Q: What does DFT-PBEsol give for AgCu2AsTe4 [#121] (+1.6% biaxial strain in the (001) plane, other dimensions held)?
A: The N(E) within ~0.2 eV of EF is 0.344 states/eV per atom, the strain energy is 5.240 meV per atom and the mean in-plane stress (negative in compression) is 1.827 GPa.